DFT results

With r2SCAN, we obtain for NpBeP (P6<sub>3</sub>/mmc, hexagonal) an intraband plasma frequency of 2.38 eV, a v<sub>F</sub>,rms of 3.20 ×10⁵ m/s, a resistivity–mean free path product (ρλ) of 30.4 ×10⁻¹⁶ Ω m², a lowest Drude plasma frequency of 2.02 eV, a ħω_p (max) of 2.54 eV and a ρλ product along the best axis of 27.1 ×10⁻¹⁶ Ω m².

Calculations on ZnInSb<sub>2</sub> (I-42d, tetragonal) with r2SCAN+rVV10 (remark: metallic, and in good metals electrons carry most of the heat) yield a bulk-to-shear modulus ratio of 7.58, a P-wave velocity V<sub>P</sub> of 3.15 km s⁻¹, a transverse acoustic velocity of 1.06 km s⁻¹, a Debye sound velocity v<sub>D</sub> of 1.20 km s⁻¹, a Debye temperature (Θ<sub>D</sub>) of 114 K and a κ<sub>L</sub>,min of 0.30 W/m·K.

With r2SCAN, we obtain for Ba2La3Si7 (P-62m) a Fermi-level density of states of 0.52 per eV per atom.

Calculations on RbLaSiTe<sub>4</sub> (P2<sub>1</sub>/m, monoclinic) with r2SCAN+rVV10 yield a cell volume per atom of 36.6 Å³ per atom.

With r2SCAN, we obtain for Sc<sub>4</sub>Au<sub>3</sub>Al (R-3m, rhombohedral) a scandium 3d density of states at the Fermi energy per eV per scandium atom of 0.75, a gold 5d density of states at the Fermi energy per eV per gold atom of 0.083 and an aluminum 3p density of states at the Fermi energy per eV per aluminum atom of 0.26.

With r2SCAN+rVV10, we obtain for C<sub>10</sub>H<sub>9</sub>N<sub>3</sub>OS (P-1, triclinic) a bulk-to-shear modulus ratio of 2.43, a P-wave velocity V<sub>P</sub> of 3.51 km s⁻¹, a transverse acoustic velocity of 1.81 km s⁻¹, a Debye sound velocity v<sub>D</sub> of 2.03 km s⁻¹, a Debye temperature (Θ<sub>D</sub>) of 279 K and a κ<sub>L</sub>,min of 0.85 W/m·K.

Calculations on CoW(PO<sub>4</sub>)<sub>2</sub> (P2<sub>1</sub>/m, monoclinic) with r2SCAN+U yield an absolute local spin moment on Co including SOC of 2.57 Bohr magnetons and an absolute local spin moment on W including SOC of 0.94 Bohr magnetons.

With r2SCAN+U, we obtain for Li<sub>3</sub>VF<sub>6</sub> (C2/c, monoclinic) a ΔH<sub>f</sub> of -3.21 eV/atom.

Calculations on CaMg<sub>2</sub> (Fd-3m, cubic) with r2SCAN yield a Fermi-level density of states of 0.60 per eV per atom.

Calculations on MnSeF (P3m1) with HSE06 yield a calculated energy gap of 0.00 eV.

With r2SCAN, we obtain for SrCaRh<sub>2</sub>Si<sub>2</sub> (P4mm, tetragonal) a real part of the dielectric function at 633 nm of -1.7 and an imaginary part of the dielectric function at 633 nm of 13.

With r2SCAN+rVV10, we obtain for SmBi (Fm-3m) (remark: metallic, and in good metals electrons carry most of the heat) an electronic thermal conductivity at 300 K from the Wiedemann–Franz law (r2SCAN) of 28 W/m·K, a bulk-to-shear modulus ratio of 1.65, a P-wave velocity V<sub>P</sub> of 3.42 km s⁻¹, a transverse acoustic velocity of 1.98 km s⁻¹, a Debye sound velocity v<sub>D</sub> of 2.20 km s⁻¹, a Debye temperature (Θ<sub>D</sub>) of 205 K and a κ<sub>L</sub>,min of 0.40 W/m·K.

With r2SCAN, we obtain for Na3TlRh2O6 (C2/m) a calculated energy gap of 1.57 eV.

Calculations on Ba<sub>4</sub>PSe<sub>2</sub>Br (P2/m, monoclinic) with r2SCAN+rVV10 shifted to the HSE06 gap yield a calculated excess of the optical onset over the energy gap of 0.18 eV, a direct-transition absorption onset at α = 10 × 10⁴ cm⁻¹ of 2.55 eV, a direct-transition absorption coefficient α(589 nm) of 7.3 per μm and an ideal solar cell efficiency η (thickness L = 0.5 μm, direct absorption) of 28.4 %.

Calculations on Nb<sub>2</sub>MnIr<sub>5</sub> (Amm2, orthorhombic) with r2SCAN yield a net magnetic moment μ of 0.00 μ_B/atom.

Calculations on HfAg2 (I4/mmm) with r2SCAN yield a ΔH<sub>f</sub> of 0.01 eV/atom.

Calculations on Cu(C<sub>3</sub>H<sub>4</sub>O<sub>3</sub>N)<sub>2</sub>·2H<sub>2</sub>O (P-1, triclinic) with r2SCAN+rVV10 yield an occupation n_2p per C atom of 2.5, a centroid of the occupied C 2p PDOS (E<sub>VBM</sub> = 0) of -5.44 eV, an occupation n_2p per O atom of 4.7 and a centroid of the occupied O 2p PDOS (E<sub>VBM</sub> = 0) of -4.34 eV.

Calculations on YbCrO<sub>3</sub> (Pnma, orthorhombic) with r2SCAN+U yield a spacing between the uppermost valence band and the next one of like spin of 0.00 eV.

Calculations on Ca<sub>3</sub>GdTi<sub>4</sub>O<sub>12</sub> (Pm, monoclinic) with r2SCAN+U yield a ΔH<sub>f</sub> of -3.48 eV/atom.

Calculations on post-spinel NaRu<sub>2</sub>O<sub>4</sub> with r2SCAN yield a G of 70.3 GPa, an E of 186 GPa, a Poisson's ratio σ of 0.32, a density of 6.46 g/cc, a K of 173 GPa and a universal anisotropy factor A<sub>U</sub> of 0.11.

Calculations on Sc<sub>2</sub>Ta<sub>4</sub>In<sub>3</sub>C<sub>3</sub> (C2/c, monoclinic) with r2SCAN yield a Fermi-level density of states of 0.39 per eV per atom.

With r2SCAN, we obtain for WCoNi (Imm2) a principal component of the electric field gradient at the tungsten site of -3.74 ×10²¹ V/m², a tungsten electric field gradient (EFG) asymmetry parameter of 0.49, a principal component of the electric field gradient at the cobalt site of -7.47 ×10²¹ V/m², a cobalt electric field gradient (EFG) asymmetry parameter of 0.05, a magnitude of C<sub>Q</sub>(Co) of 75.8 MHz and a highest Co NQR frequency of 16.2 MHz.

Calculations on Mn<sub>4</sub>FeO<sub>8</sub> (C2/m, monoclinic) with HSE06 yield a calculated E<sub>g</sub> (direct) of 1.93 eV.

Calculations on Pb<sub>3</sub>Bi<sub>2</sub>O<sub>8</sub> (C2/m, monoclinic) with r2SCAN yield a hole effective mass along [10−1] of 1.7 m0, a m* of holes at 21° from the normal to (001) of 2.3 m0 and a b-axis hole effective mass of 5.1 m0.

With r2SCAN, we obtain for BaCu<sub>3</sub>Zn<sub>2</sub> (Cmcm, orthorhombic) a real part of the dielectric function at 633 nm of -12 and an imaginary part of the dielectric function at 633 nm of 16.

With r2SCAN, we obtain for ScRhIn<sub>2</sub> (I4/mmm, tetragonal) an occupation n_3d per Sc atom of 1.8, an occupied Sc 3d band center relative to the Fermi level of -2.19 eV, an occupation n_4d per Rh atom of 8.4, an occupied Rh 4d band center relative to the Fermi level of -2.59 eV, an occupation n_5s per In atom of 1.1 and an occupied In 5s band center relative to the Fermi level of -5.78 eV.

Calculations on Ra2AsBr (R-3m) with r2SCAN+rVV10 yield a Ra–As nearest-neighbor distance of 3.34 Å and a Ra–Br nearest-neighbor distance of 3.61 Å.

Calculations on CmNi<sub>2</sub>Pt<sub>3</sub> (P6/mmm, hexagonal) with r2SCAN yield a C<sub>abs</sub>/V of a small sphere in water (400–700 nm) of 15 μm²/μm³ and a C<sub>abs</sub>/V of a small sphere in water (700–1350 nm) of 3.6 μm²/μm³.

With r2SCAN, we obtain for Nb<sub>5</sub>V<sub>2</sub> (I4/mmm, tetragonal) a shortest V–V distance of 2.74 Å, a Nb–V nearest-neighbor distance of 2.77 Å and a shortest Nb–Nb distance of 2.84 Å.

With r2SCAN+U, we obtain for TiVO<sub>4</sub> (P2<sub>1</sub>/c, monoclinic) an effective mass of electrons of 1.30 m0.

Calculations on B4TeO8 (C2/c) with r2SCAN yield a band-gap shift per unit pressure of 45.0 meV/GPa, a calculated dE_g/d ln V of -6.08 eV, a calculated slope of the minimum direct gap vs. ln(V/V<sub>0</sub>) of -6.75 eV and a K of 135 GPa.

With r2SCAN, we obtain for Rh<sub>2</sub>Pt<sub>6</sub>Cu (C2/m, monoclinic) a site-projected magnetic moment of Rh of 0.86 Bohr magnetons and a site-projected magnetic moment of Cu of 0.08 Bohr magnetons.